Calculated properties

When L12 Pd$_{3}$Pt (biaxial ε$_{∥}$ = -3%, (001) plane) is calculated with SCAN (remark: doubtful), the average band velocity magnitude at E$_{F}$ is 2.794 10⁵ m/s.
When Ga$_{2}$CuRu (P4/mmm) is calculated with LDA (VWN) (remark: doubtful), the average band velocity magnitude at E$_{F}$ is 5.239 10⁵ m/s.
We ran LDA on CuAg (P-3m1) (remark: doubtful) and found that its average band velocity magnitude at E$_{F}$ is 11.38 10⁵ m/s.
When Sc2ZrZn (P4/mmm) is calculated with BLYP (remark: doubtful), the average band velocity magnitude at E$_{F}$ is 2.252 10⁵ m/s.